The (110) facet of YB6 in Pm-3m (5.8 Å film) was studied in HISS, where its near-Fermi-level density of states (DOS, window half-width ≈ 0.2 eV) equals 0.299 states/eV per atom.
MoTiC2 in R-3m was studied in N12-SX, where its near-Fermi-level density of states (DOS, window half-width ≈ 0.2 eV) equals 0.248 states/eV per atom and its average Fermi velocity equals 6.774 10⁵ m/s.
Within HSE06, the (001) facet of In6AuPd5 in P2/m (7.0 Å film) (remark: doubtful) is found to have a near-Fermi-level density of states (DOS, window half-width ≈ 0.2 eV) of 0.405 states/eV per atom.
Within GGA-PBEsol, BaAg2GaSn in P4/nmm is found to have a near-Fermi-level density of states (DOS, window half-width ≈ 0.2 eV) of 0.573 states/eV per atom.
PdFeYSi2 in I-4m2 was studied in GGA-PBEsol, where its near-Fermi-level density of states (DOS, window half-width ≈ 0.2 eV) equals 0.571 states/eV per atom, its arithmetic mean of the Voigt and Reuss shear moduli equals 90.13 GPa, its Young's modulus E in the Hill approximation equals 226.3 GPa, its second-order elastic constant C11 equals 245.7 GPa, its second-order elastic constant C12 equals 110.7 GPa and its second-order elastic constant C13 equals 103.2 GPa.
Within r²SCAN, WReS4 in Cm is found to have a near-Fermi-level density of states (DOS, window half-width ≈ 0.2 eV) of 0.448 states/eV per atom.
The (110) facet of CoCrB in Fmmm (3.5 Å film) was studied in GGA-PBEsol (remark: doubtful), where its near-Fermi-level density of states (DOS, window half-width ≈ 0.2 eV) equals 1.049 states/eV per atom, its spin polarisation of the electronic states near the Fermi level equals -9.65 % and its maximum local spin moment equals 1.538 μ_B.
The (101) facet of NaPoSe2 in I4_1/amd (16.0 Å film) was studied in GGA-PBEsol (remark: doubtful), where its near-Fermi-level density of states (DOS, window half-width ≈ 0.2 eV) equals 0.290 states/eV per atom.
The (100) facet of Sc4CNO2 in I4/mmm (11.2 Å film) was studied in MS1, where its near-Fermi-level density of states (DOS, window half-width ≈ 0.2 eV) equals 0.159 states/eV per atom.
WNb2S4Se2 in Cm was studied in LDA, where its near-Fermi-level density of states (DOS, window half-width ≈ 0.2 eV) equals 0.651 states/eV per atom.
The (100) facet of Cr7V in I4/mmm (8.0 Å film) was studied in GGA-PBEsol, where its near-Fermi-level density of states (DOS, window half-width ≈ 0.2 eV) equals 0.946 states/eV per atom.
The (11-20) facet of AuPd2RhMg4 in R-3m (4.5 Å film) was studied in r²SCAN (remark: doubtful), where its near-Fermi-level density of states (DOS, window half-width ≈ 0.2 eV) equals 0.161 states/eV per atom.
The (100) facet of ZrMg in P4/nmm (9.2 Å film) was studied in HSE06, where its near-Fermi-level density of states (DOS, window half-width ≈ 0.2 eV) equals 0.754 states/eV per atom.
The (10-10) surface of Ca2MgAg3 in P-3m1 (13.0 Å film) was studied in r2SCAN+rVV10 (remark: doubtful), where its near-Fermi-level density of states (DOS, window half-width ≈ 0.2 eV) equals 0.562 states/eV per atom.
Within r2SCAN+D3(BJ), the (001) facet of SnTi2 in Cmcm (8.9 Å film) is found to have a near-Fermi-level density of states (DOS, window half-width ≈ 0.2 eV) of 1.336 states/eV per atom.
Within GGA-PBEsol, Ni2PtFe in I4/mmm is found to have a near-Fermi-level density of states (DOS, window half-width ≈ 0.2 eV) of 1.045 states/eV per atom, an average Fermi velocity of 2.395 10⁵ m/s, a spin polarisation of the electronic states near the Fermi level of -62.28 %, an arithmetic mean of the Voigt and Reuss shear moduli of 95.68 GPa, a Young's modulus E in the Hill approximation of 252.3 GPa and a second-order elastic constant C11 of 309.0 GPa.
The (10-10) surface of Sr6AlSb2 in P-62m (7.5 Å film) was studied in BLYP, where its near-Fermi-level density of states (DOS, window half-width ≈ 0.2 eV) equals 0.437 states/eV per atom.
Within GGA-PBEsol, the (110) facet of CuPt2Co2 in Imm2 (4.3 Å film) is found to have a near-Fermi-level density of states (DOS, window half-width ≈ 0.2 eV) of 1.019 states/eV per atom, a spin polarisation of the electronic states near the Fermi level of -62.96 % and a maximum local spin moment of 1.944 μ_B.
Within r²SCAN, a (10-10) slab of CuPt2SrSi2 (about 11 Å thick (on the ordered crystal's own axes), with Ni for the outermost Pt) (remark: doubtful) is found to have a near-Fermi-level density of states (DOS, window half-width ≈ 0.2 eV) of 0.364 states/eV per atom.
The (010) surface of HfNb2P in Cmcm (14.7 Å film) was studied in HSE06, where its near-Fermi-level density of states (DOS, window half-width ≈ 0.2 eV) equals 0.467 states/eV per atom.
Within PBEsol+SOC, IrCo2Pt in P4/nmm is found to have a near-Fermi-level density of states (DOS, window half-width ≈ 0.2 eV) of 1.421 states/eV per atom, a maximum local spin moment of 1.525 μ_B and a maximum magnitude of the site-projected orbital moment of 0.074 μ_B.
The (110) facet of Al4Pt2RhRu in P4mm (4.3 Å film) was studied in HSE06 (remark: doubtful), where its near-Fermi-level density of states (DOS, window half-width ≈ 0.2 eV) equals 0.376 states/eV per atom.
Within HSE06, the (100) facet of GaRhZr4 in I422 (16.6 Å film) is found to have a near-Fermi-level density of states (DOS, window half-width ≈ 0.2 eV) of 0.649 states/eV per atom.
Within HSE06, the (001) facet of SnZr3 in Cmcm (5.1 Å film) is found to have a near-Fermi-level density of states (DOS, window half-width ≈ 0.2 eV) of 0.788 states/eV per atom.